Simulation summary

According to RPBE + transition-state theory with r²SCAN vibrations, the Si adatom on Si/Ti-terminated C54 TiSi2(100) (ideal cut, with a the shortest axis and c the longest) (remark: the same calculation in r2SCAN missed its lab check on pure metals' adatoms; a lower path may exist; this ideal face wouldn't be stable in equilibrium; the path runs obliquely to this direction) has a log10[Dd (cm²/s)] along [0-11] at T = 300 °C of -11.7.

At the PBEsol + transition-state theory with r²SCAN vibrations level, the Ni adatom on Ni/Si-terminated fluorite NiSi2(331) (bulk-truncated surface, most stable termination) (remark: the same calculation in r2SCAN missed its lab check on pure metals' adatoms; a lower path may exist; this ideal face wouldn't be stable in equilibrium) shows a log10[Dd (cm²/s)] along [-110] at T = 300 °C of -16.8.

According to r²SCAN + transition-state theory with r²SCAN vibrations, interstitial Al in Al2La (space group Fd-3m) (remark: this method missed its lab check on diffusion in compounds; the barrier is too low for transition-state theory) has a log10(D_defect / cm² s⁻¹) at 300 °C of -4.0.

According to PBEsol + transition-state theory with r²SCAN vibrations, the Y adatom on Al-terminated D019 Al3Y(10-11) (ideal cut, lowest-energy termination) (remark: the same calculation in r2SCAN missed its lab check on pure metals' adatoms; its lowest form is Y on Al's site plus Al adatom; this ideal face wouldn't be stable in equilibrium) has a log10[Dd (cm²/s)] along [010] at T = 300 °C of -7.8, a log10 of the surface diffusion coefficient for mass transport times layer thickness, δD_s in cm³/s, at 100 °C along [010] for the stoichiometric crystal of -34.4, a log10 of the surface diffusion coefficient for mass transport times layer thickness, δD_s in cm³/s, at 300 °C along [010] for the stoichiometric crystal of -25.3 and a log10 of the surface diffusion coefficient for mass transport times layer thickness, δD_s in cm³/s, at 400 °C along [010] for the stoichiometric crystal of -22.8.

At the PBEsol + transition-state theory with r²SCAN vibrations level, an isolated Al adatom on C15-structured Al2Lu(100) with Lu termination (bulk-truncated surface, most stable termination) (remark: the same calculation in r2SCAN missed its lab check on pure metals' adatoms; this ideal face wouldn't be stable in equilibrium) shows a log10 of the single-defect diffusivity D in cm²/s at T = 300 °C along the slower of two orthogonal in-plane directions of -10.0, a log10 δD (surface mass transport, cm³/s, 100 °C, slower of two perpendicular surface axes, stoichiometric crystal) of -25.3, a log10 δD (surface mass transport, cm³/s, 300 °C, slower of two perpendicular surface axes, stoichiometric crystal) of -19.7 and a log10 δD (surface mass transport, cm³/s, 400 °C, slower of two perpendicular surface axes, stoichiometric crystal) of -18.1.

At the r²SCAN + transition-state theory with r²SCAN vibrations level, a Si-site vacancy in IrSi (space group #62) (remark: this method missed its lab check on diffusion in compounds; the perfect crystal would probably distort at 0 K; a lower path may exist; the crystal distorts easily, so it may depend on the cell; an unusually small prefactor, for which the harmonic approximation is untested) shows a base-10 logarithm of the a-axis defect diffusivity in cm²/s at 300 °C of -16.6.

At the RPBE + transition-state theory with r²SCAN vibrations level, interstitial Al in Al4Ca (space group I4/mmm) (remark: the same calculation in r2SCAN missed its lab check on diffusion in compounds) shows a base-10 logarithm of the c-axis defect diffusivity in cm²/s at 300 °C of -6.8.

According to r²SCAN + transition-state theory with r²SCAN vibrations, a surface Rh vacancy on Rh/Si-terminated RhSi(101) (MnP structure) (outermost atoms shifted to the lowest-energy configuration found without enlarging the as-cut cell) (remark: this method missed its lab check on pure metals' adatoms; a lower path may exist) has a log10[Dd (cm²/s)] along [010] at T = 300 °C of -17.9, a log10 of the surface diffusion coefficient for mass transport times layer thickness, δD_s in cm³/s, at 100 °C along [010] for the stoichiometric crystal of -50.4, a log10 of the surface diffusion coefficient for mass transport times layer thickness, δD_s in cm³/s, at 300 °C along [010] for the stoichiometric crystal of -36.2 and a log10 of the surface diffusion coefficient for mass transport times layer thickness, δD_s in cm³/s, at 400 °C along [010] for the stoichiometric crystal of -32.3.

According to r²SCAN + transition-state theory with r²SCAN vibrations, a Ni-site vacancy in NiSi (space group #62) (remark: this method missed its lab check on diffusion in compounds; a lower path may exist) has a base-10 logarithm of the c-axis defect diffusivity in cm²/s at 300 °C of -22.3.

According to r²SCAN + transition-state theory with r²SCAN vibrations, the Cu adatom on the mixed Al–Cu termination of C2/m CuAl(20-1) (β = 125° unit cell, top atoms displaced to the lowest-energy structure found in the original surface cell) (remark: this method missed its lab check on pure metals' adatoms; this form of the face wouldn't be stable in equilibrium) has a log10[Dd (cm²/s)] along [0-10] at T = 300 °C of -7.9, a log10 of the surface diffusion coefficient for mass transport times layer thickness, δD_s in cm³/s, at 100 °C along [0-10] for the stoichiometric crystal of -27.9, a log10 of the surface diffusion coefficient for mass transport times layer thickness, δD_s in cm³/s, at 300 °C along [0-10] for the stoichiometric crystal of -21.7 and a log10 of the surface diffusion coefficient for mass transport times layer thickness, δD_s in cm³/s, at 400 °C along [0-10] for the stoichiometric crystal of -20.0.

According to r²SCAN + transition-state theory with r²SCAN vibrations, a Mo-site vacancy in Mo3Al8 (space group #12) (beta = 101°) (remark: this method missed its lab check on diffusion in compounds; a lower path may exist; uses lower magnetic states in which it wasn't relaxed; the path runs obliquely to this direction) has a base-10 logarithm of the a-axis defect diffusivity in cm²/s at 300 °C of -39.8.

At the RPBE + transition-state theory with r²SCAN vibrations level, the Ta adatom on Si-terminated CuAl2-type Ta2Si(211) (ideal cut) (remark: the same calculation in r2SCAN missed its lab check on pure metals' adatoms; its lowest form is Ta on Si's site plus Si adatom; another, rearranged cut of this plane is lower; this ideal face wouldn't be stable in equilibrium) shows a log₁₀(D⊥ / cm² s⁻¹) of the defect at 300 °C, perpendicular to [-111] of -20.9, a common logarithm of the surface mass-transport product δD (cm³/s) across [-111] in stoichiometric material at 100 °C of -53.6, a common logarithm of the surface mass-transport product δD (cm³/s) across [-111] in stoichiometric material at 300 °C of -38.2 and a common logarithm of the surface mass-transport product δD (cm³/s) across [-111] in stoichiometric material at 400 °C of -33.9.

At the r²SCAN + transition-state theory with r²SCAN vibrations level, the Al self-interstitial in NiAl3 (space group #62) (remark: this method missed its lab check on diffusion in compounds; its lowest form is Al on Ni's site plus Ni interstitial) shows a base-10 logarithm of the c-axis defect diffusivity in cm²/s at 300 °C of -7.3.

According to r²SCAN + transition-state theory with r²SCAN vibrations, a Cu-site vacancy in Al2Cu (space group #140) (remark: this method missed its lab check on diffusion in compounds) has a base-10 logarithm of the c-axis defect diffusivity in cm²/s at 300 °C of -9.3.

According to RPBE + transition-state theory with r²SCAN vibrations, V_Ni–V_Al complex in Al3Ni5 (space group #65) (axes labelled so that a is shorter than b) (remark: the same calculation in r2SCAN missed its lab check on diffusion in compounds; a lower path may exist) has a base-10 logarithm of the c-axis defect diffusivity in cm²/s at 300 °C of -11.1.

At the RPBE + transition-state theory with r²SCAN vibrations level, V_Au–V_Al complex in AlAu (space group #11) (beta = 92°) (remark: the same calculation in r2SCAN missed its lab check on diffusion in compounds; a lower path may exist) shows a log10 of the defect diffusion coefficient Dd in cm²/s at 300 °C across (100) of -7.5.

At the RPBE + transition-state theory with r²SCAN vibrations level, Al vacancy in Al5W (space group P6322) (remark: the same calculation in r2SCAN missed its lab check on diffusion in compounds) shows a base-10 logarithm of the c-axis defect diffusivity in cm²/s at 300 °C of -8.1.

According to r²SCAN + transition-state theory with r²SCAN vibrations, the Ta adatom on TaSi2(10-10) (C40 structure, Si-terminated) (outermost atoms shifted to the lowest-energy configuration found without enlarging the as-cut cell) (remark: this method missed its lab check on pure metals' adatoms; its lowest form is Ta on Si's site plus Si adatom; a lower path may exist; may not be converged with the cell's size; uses lower magnetic states in which it wasn't relaxed; this form of the face wouldn't be stable in equilibrium) has a log10[Dd (cm²/s)] along [010] at T = 300 °C of -14.2, a log10 of the surface diffusion coefficient for mass transport times layer thickness, δD_s in cm³/s, at 100 °C along [010] for the stoichiometric crystal of -52.1, a log10 of the surface diffusion coefficient for mass transport times layer thickness, δD_s in cm³/s, at 300 °C along [010] for the stoichiometric crystal of -37.0 and a log10 of the surface diffusion coefficient for mass transport times layer thickness, δD_s in cm³/s, at 400 °C along [010] for the stoichiometric crystal of -32.8.

At the r²SCAN + transition-state theory with r²SCAN vibrations level, the titanium monovacancy on the mixed silicon–titanium termination of FeB-type TiSi(001) (bulk-truncated surface, most stable termination) (remark: this method missed its lab check on pure metals' adatoms; a lower path may exist; may include the magnetism of the slab's underside; uses lower magnetic states in which it wasn't relaxed; this ideal face wouldn't be stable in equilibrium) shows a log₁₀(D⊥ / cm² s⁻¹) of the defect at 300 °C, perpendicular to [010] of -24.8, a common logarithm of the surface mass-transport product δD (cm³/s) across [010] in stoichiometric material at 100 °C of -57.3, a common logarithm of the surface mass-transport product δD (cm³/s) across [010] in stoichiometric material at 300 °C of -39.5 and a common logarithm of the surface mass-transport product δD (cm³/s) across [010] in stoichiometric material at 400 °C of -34.6.

According to r²SCAN + transition-state theory with r²SCAN vibrations, Rh-Si divacancy in Rh2Si (space group Pnma) (remark: this method missed its lab check on diffusion in compounds; a lower path may exist) has a log₁₀ of the defect's own diffusivity parallel to b (cm²/s, not multiplied by defect concentration) at 300 °C of -11.4.

At the r²SCAN + transition-state theory with r²SCAN vibrations level, the Si adatom on Hf/Si-terminated FeB-type HfSi(110) (ideal cut) (remark: this method missed its lab check on pure metals' adatoms; another, rearranged cut of this plane is lower; this ideal face wouldn't be stable in equilibrium) shows a log₁₀(D⊥ / cm² s⁻¹) of the defect at 300 °C, perpendicular to [001] of -14.9.

At the r²SCAN + transition-state theory with r²SCAN vibrations level, the Si self-interstitial in Ru2Si (space group #62) (remark: this method missed its lab check on diffusion in compounds; a lower path may exist) shows a log₁₀ of the defect's own diffusivity parallel to b (cm²/s, not multiplied by defect concentration) at 300 °C of -9.5.

According to r²SCAN + transition-state theory with r²SCAN vibrations, Si on Hf's site paired with one Hf vacancy in Hf2Si (space group I4/mcm) (remark: this method missed its lab check on diffusion in compounds; a lower path may exist) has a log10 of the basal-plane defect diffusion coefficient in cm²/s at 300 °C of -24.9.

According to r²SCAN + transition-state theory with r²SCAN vibrations, a surface Al vacancy on Al/Ru-terminated Ru2Al3(112) (Os2Al3 structure) (bulk-truncated surface, most stable termination) (remark: this method missed its lab check on pure metals' adatoms; this ideal face wouldn't be stable in equilibrium; uses lower magnetic states in which it wasn't relaxed) has a log₁₀(D⊥ / cm² s⁻¹) of the defect at 300 °C, perpendicular to [-110] of -18.2, a common logarithm of the surface mass-transport product δD (cm³/s) across [-110] in stoichiometric material at 100 °C of -50.7, a common logarithm of the surface mass-transport product δD (cm³/s) across [-110] in stoichiometric material at 300 °C of -35.9 and a common logarithm of the surface mass-transport product δD (cm³/s) across [-110] in stoichiometric material at 400 °C of -31.8.

According to r²SCAN + transition-state theory with r²SCAN vibrations, the Si adatom on Mo/Si-terminated A15 Mo3Si(100) (bulk-truncated surface, most stable termination) (remark: this method missed its lab check on pure metals' adatoms) has a log10 of the single-defect diffusivity D in cm²/s at T = 300 °C along the slower of two orthogonal in-plane directions of -8.1, a log10 δD (surface mass transport, cm³/s, 100 °C, slower of two perpendicular surface axes, stoichiometric crystal) of -28.0, a log10 δD (surface mass transport, cm³/s, 300 °C, slower of two perpendicular surface axes, stoichiometric crystal) of -21.7 and a log10 δD (surface mass transport, cm³/s, 400 °C, slower of two perpendicular surface axes, stoichiometric crystal) of -20.0.

At the RPBE + transition-state theory with r²SCAN vibrations level, the Pt adatom on the terminating Pt layer of I4/mmm-phase Pt2Si(101) (bulk-truncated surface, most stable termination) (remark: the same calculation in r2SCAN missed its lab check on pure metals' adatoms; this ideal face wouldn't be stable in equilibrium) shows a log₁₀(D⊥ / cm² s⁻¹) of the defect at 300 °C, perpendicular to [010] of -7.6, a common logarithm of the surface mass-transport product δD (cm³/s) across [010] in stoichiometric material at 100 °C of -32.7, a common logarithm of the surface mass-transport product δD (cm³/s) across [010] in stoichiometric material at 300 °C of -24.5 and a common logarithm of the surface mass-transport product δD (cm³/s) across [010] in stoichiometric material at 400 °C of -22.3.

According to RPBE + transition-state theory with r²SCAN vibrations, the Nb vacancy on Al/Nb-terminated D022 Al3Nb(112) (surface reconstruction not considered) (remark: the same calculation in r2SCAN missed its lab check on pure metals' adatoms; a lower path may exist; uses lower magnetic states in which it wasn't relaxed; an unusually large prefactor, for which the harmonic approximation is untested) has a log10[Dd (cm²/s)] along [11-1] at T = 300 °C of -42.1, a log10 of the surface diffusion coefficient for mass transport times layer thickness, δD_s in cm³/s, at 100 °C along [11-1] for the stoichiometric crystal of -78.1, a log10 of the surface diffusion coefficient for mass transport times layer thickness, δD_s in cm³/s, at 300 °C along [11-1] for the stoichiometric crystal of -53.3 and a log10 of the surface diffusion coefficient for mass transport times layer thickness, δD_s in cm³/s, at 400 °C along [11-1] for the stoichiometric crystal of -46.4.

According to PBEsol + transition-state theory with r²SCAN vibrations, bound pair of Ir vacancies in Ir (space group #225) (remark: the same calculation in r2SCAN missed its lab check on diffusion in compounds, but not in pure metals) has a log10(D_defect / cm² s⁻¹) at 300 °C of -17.1.

According to PBEsol + transition-state theory with r²SCAN vibrations, an Al-site vacancy in AlPd (space group #198) (remark: the same calculation in r2SCAN missed its lab check on diffusion in compounds) has a log10(D_defect / cm² s⁻¹) at 300 °C of -10.7.

According to r²SCAN + transition-state theory with r²SCAN vibrations, tantalum-on-aluminum-site plus aluminum monovacancy pair in TaAl3 (space group #139) (D0₂₂ phase) (remark: this method missed its lab check on diffusion in compounds) has a log10 of the basal-plane defect diffusion coefficient in cm²/s at 300 °C of -15.9.

At the PBEsol + transition-state theory with r²SCAN vibrations level, V_Zr–V_Al complex in AlZr (space group #63) (remark: the same calculation in r2SCAN missed its lab check on diffusion in compounds; a lower path may exist) shows a base-10 logarithm of the c-axis defect diffusivity in cm²/s at 300 °C of -10.5.

According to r²SCAN + transition-state theory with r²SCAN vibrations, Zr vacancy in Al3Zr (space group I4/mmm) (D023 structure) (remark: this method missed its lab check on diffusion in compounds) has a log10 of the basal-plane defect diffusion coefficient in cm²/s at 300 °C of -31.9.